With r2SCAN (CP2K, on a learned potential's structure, mesh ang: 28, transmission mesh ang: 130), we obtain for the S-decorated Σ7(123) GB in Mo (interstitial position 1) a GB resistance-area product (RA) of 0.988 fΩ m².

With r2SCAN (CP2K, on a learned potential's structure, mesh ang: 28, transmission mesh ang: 130), we obtain for the Cu Σ19(331) GB with a compressed-site vacancy in a 2-fold supercell a GB resistance-area product (RA) of 0.259 fΩ m².

Calculations on a (11-22) grain boundary in Ru with C in hole 1 with LDA (CP2K, on a learned potential's structure, grid ry: 600, mesh ang: 28, transmission mesh ang: 130) yield a GB resistance-area product (RA) of 0.426 fΩ m².

Calculations on a Σ3 twist (110) grain boundary in W with N for its tight atom with LDA (CP2K, on a learned potential's structure, mesh ang: 28, transmission mesh ang: 130) yield a GB resistance-area product (RA) of 1.742 fΩ m².